Simulation summary

When a Ga atom (bonded to 5 O; 3.33 Å from the defect) at an O vacancy (charge 0; the missing O was bonded to 3 In and 1 Zn; nearest metals Zn at 1.9 Å, In at 1.9 Å, In at 2.1 Å, In at 2.3 Å and Ga at 3.3 Å) in amorphous InGaZnO_x (In/Ga/Zn molar ratio 2/1/3) is calculated with DFT (r2SCAN) (remark: such values missed their lab check; a learned potential made the glass), the NQCC C_Q for Ga-71 is 11.5 MHz and the quadrupolar asymmetry is 0.54. When acetic acid adsorbed on bare α-Al2O3(1-102) (coverage 0.82 per nm², reacted: split into C2H3O2 (on Al) and H (on O), 1 O-H bond opened) is calculated with HSE06-D3//r²SCAN+rVV10 (remark: other products may be lower), the E_ads for reactive adsorption from the gas phase (negative if exothermic) is -3.02 eV.